Calculated properties

[transition-state theory on ωB97M-V//r2SCAN+rVV10] amorphous SiO2 surface bearing 4.1 OH groups per nm², reaction O-[C8H11O2Si]* + Ru(EtCp)2 → O-Ru(EtCp)* + [C8H11O2Si]EtCp (Ru(EtCp)2 = bis(ethylcyclopentadienyl)ruthenium) at a full inhibitor layer of trimethoxy(phenyl)silane (bound by SiPh(OMe)3 + H* → SiC8H11O2* + CH4O; 2.1 per nm²), less one molecule per cell,, 10 Pa gas pressure, 1.45 nm² cell (remark: not checked against measurements; a higher saddle may lie on the way; from a constrained structure, not a true saddle; one patch of a glass that a learned potential made; the reference layer relaxed to a lower form; the slab has a lower form; with estimated vibrations): log10 of the rate constant of the reaction from the adsorbed state in s⁻¹ (250 °C) = -34.8
[transition-state theory on ωB97M-V//r2SCAN+rVV10] amorphous Si3N4 with 4.3 NH2 and 4.3 NH per nm², reaction SiMe2Cl2 → SiC2H6Cl* + Cl* (SiMe2Cl2 = dichlorodimethylsilane), 1.16 nm² cell, gas at 10 Pa (remark: r2SCAN+rVV10 missed its lab check on sticking probabilities; its edge-sharing tetrahedra may be unusually reactive; one patch of a glass that a learned potential made; the slab has a lower form; with estimated vibrations): log10 of the rate constant of the reaction from the adsorbed state in s⁻¹ (250 °C) = 3.8